{"compound": "α-cristobalite SiO2(101) with 4.9 single silanols per nm²", "system": "band of the antisymmetric C-H stretch of CH3 bonded to Si (4 modes per cell) at the reacting site after the step O-H* + SiMe3(NC4H8) → O-SiMe2(NC4H8)* + CH4, 1.6 nm² cell", "method": "r2SCAN+rVV10", "remark": "such values missed their lab check in r2SCAN+rVV10; the product may have lower forms", "lowest harmonic normal-mode frequency within the band [cm^-1]": 3097, "maximum harmonic wavenumber among the band's modes [cm^-1]": 3106}